Task: estimate the DFT (PBEsol) result for a (0001) slab of PtAu2Cu9 (space group P-3m1) (19.2 Å film).
Answer: surface energy 1.51 J m⁻²

Task: estimate the DFT (PBE) result for the (100) surface of TiMoSi2 (space group Pmn21) (7.9 Å film) (remark: doubtful: it includes the strain energy of another functional's geometry).
Answer: surface energy 1.97 J m⁻²

Task: estimate the DFT (PBEsol) result for Si substituting for Sb in Ag3Sb (space group Pmmn) (under +1% of biaxial strain in the (010) plane, 12.5% Si).
Answer: average DOS within approximately ±0.4 eV of the Fermi level 0.275 states/eV per atom

Q: What does PW91 give for the (11-20) surface of NbVN2 (space group P-6m2) (8.6 Å film)?
A: The average DOS within approximately ±0.2 eV of the Fermi level is 0.657 states/eV per atom.